Sr2Mn2SnO8 in C2/m
functional: hybrid DFT (HSE06)
total magnetic moment per atom: 0.46 μB/atom

lanthanum cobalt manganite (La2CoMnO6) in P2_1/c, (010)-oriented surface, film thickness 8.1 Å
functional: DFT (r2SCAN)
total magnetic moment per atom: 0.60 μB/atom

TiW7 in P4/mmm, Hf substituting for Ti, 1 in 4
functional: DFT (r2SCAN)
density of states within about 0.4 eV of the Fermi energy: 0.407 states/eV per atom

titanium manganese rhodium germanide (TiMnRhGe), slab cut parallel to the (110) plane, around 13 angstroms thick, outermost germanium swapped out for silicon
functional: DFT (r2SCAN)
remark: doubtful
work function: 4.46 eV

nickel germanide (Ni5Ge3) in P6_3/mcm, neutral V_Ni (8-fold site), 32-atom supercell, Ni-rich conditions
functional: AM05
remark: doubtful: it includes the strain energy of another functional's geometry
E_form: 0.66 eV

AsBiK6 in P-6m2
functional: WC
remark: doubtful: it includes the strain energy of another functional's geometry
E_f: -0.44 eV atom⁻¹

Sr2Zn3Al5 intermetallic in P-4m2, neutral Zn_Al (site 2 of 4), supercell of 30 atoms
functional: DFT (r2SCAN)
mean radial shift ⟨Δr⟩ of the defect's first neighbours (negative if inward): -0.052 Å
largest displacement of a host atom: 0.052 Å

Sr5Mg in R32, (10-10) surface, 8.1 Å film
functional: vdW-DF-C09
remark: doubtful: it includes the strain energy of another functional's geometry
specific surface energy: 0.62 J/m^2

indium gallium aluminum antimonide (InGa3Al3Sb7) in Imm2, neutral V_Ga (site 1 of 3), pure-element reservoirs, 28-atom supercell
functional: hybrid DFT (HSE06)
remark: doubtful: it includes the strain energy of another functional's geometry
E_form: 3.08 eV

Mg2SeI2 in P-3m1, sheet, 1 layer
functional: DFT (r2SCAN)
remark: doubtful: it includes the strain energy of another functional's geometry
E_f: -1.38 eV atom⁻¹

CrAl intermetallic in P4/nmm, (110)-oriented surface, film thickness 12.6 Å
functional: DFT-PBEsol
specific surface energy: 2.12 J/m^2

Cl4Cs2I2Te in I4/m, neutral Te_I, supercell of 36 atoms
functional: DFT (r2SCAN)
calculated largest Eg near the Fermi energy: 1.521 eV
calculated energy gap between occupied and unoccupied states: 0.000 eV

Sn4OF6 in P212121, (001) surface, 8.0 Å film
functional: TASK
ionisation energy: 6.20 eV

hexagonal Gd2O2S in P-3m1, (10-11) surface, 11.8 Å film
functional: hybrid DFT (HSE06)
electron affinity (EA): 1.43 eV

gold indium antimonide (Au3InSb2) in I4/mmm, (110)-oriented surface, film thickness 5.6 Å
functional: DFT-PBEsol
density of states within about 0.2 eV of the Fermi energy: 0.628 states/eV per atom

scandium nickel gallium silicide (Sc3NiGa3Si2) in P31m
functional: DFT (r2SCAN)
density of states within about 0.4 eV of the Fermi energy: 0.418 states/eV per atom

zirconium iron arsenide (Zr6FeAs2) in P-62m
functional: PBEsol+DMFT
max. long-lived d moment (PM state): 0.354 Bohr magnetons
largest instantaneous d-shell magnetic moment: 1.796 Bohr magnetons
ratio of the quasiparticle effective mass to the band mass: 1.093

AlAsGa5P5 in P1, S_P (site 4 of 5), substituted fraction x = 1/10
functional: hybrid DFT (HSE06)
calculated largest Eg near the Fermi energy: 0.438 eV
calculated energy gap between occupied and unoccupied states: 0.000 eV

yttrium palladium zinc silicide (Y3PdZn3Si2) in P-62m
functional: DFT (r2SCAN)
density of states within about 0.2 eV of the Fermi energy: 0.381 states/eV per atom

Ca2Pt2Ge in Fdd2, (100) surface, 7.3 Å film
functional: r2SCAN+SOC
remark: doubtful: it includes the strain energy of another functional's geometry
specific surface energy: 1.24 J/m^2

Sn2Ge3Si7 in Pm, C substituting for Ge (site 2 of 3), 1 in 6
functional: hybrid DFT (HSE06)
calculated largest Eg near the Fermi energy: 0.578 eV
calculated energy gap between occupied and unoccupied states: 0.578 eV

SrLaAu3 in Cmcm
functional: vdW-DF3-opt1
density of states within about 0.2 eV of the Fermi energy: 0.531 states/eV per atom

La4Zn2In intermetallic in R-3m, neutral O_i, supercell of 28 atoms
functional: DFT-PBEsol
largest displacement of a host atom: 1.088 Å

V2Pt3Zn intermetallic in P4/mmm, (110)-oriented surface, film thickness 3.8 Å
functional: BEEF-vdW
remark: doubtful: it includes the strain energy of another functional's geometry
specific surface energy: 2.05 J/m^2

MnFe2Pt2Ni5 intermetallic in C2/m, neutral V_Pt, pure-element reservoirs, 30-atom supercell
functional: MACE-MPA-0 (machine-learned potential)
E_form: 1.75 eV

Sr2AuZn4Sn3 intermetallic in C222, Cd_Zn (site 2 of 3), substituted fraction x = 1/12
functional: vdW-DF3-opt2
density of states within about 0.4 eV of the Fermi energy: 0.339 states/eV per atom

barium rhodium germanide (BaRh2Ge2) in I4/mmm, (101)-oriented surface, film thickness 3.9 Å
functional: DFT-PBEsol
remark: doubtful
density of states within about 0.2 eV of the Fermi energy: 0.631 states/eV per atom

Nb2Pt intermetallic in I4/mcm, (101)-oriented surface, film thickness 6.0 Å
functional: DFT-PBEsol
density of states within about 0.2 eV of the Fermi energy: 1.114 states/eV per atom

ordered Hf0.8Zr0.2S0.2Te1.8 in Cm
functional: rVV10
V/N: 30.7 Å³ per atom

Pd8Al2Sb in C2/m, (110) surface, 11.6 Å film
functional: SG4
remark: doubtful: it includes the strain energy of another functional's geometry
specific surface energy: 1.74 J/m^2

Pd4Ag intermetallic in Immm, (010)-oriented surface, film thickness 7.8 Å
functional: N12
density of states within about 0.2 eV of the Fermi energy: 1.732 states/eV per atom

PbGe2Br6 in C2/m
functional: HISS
calculated electronic band gap: 3.33 eV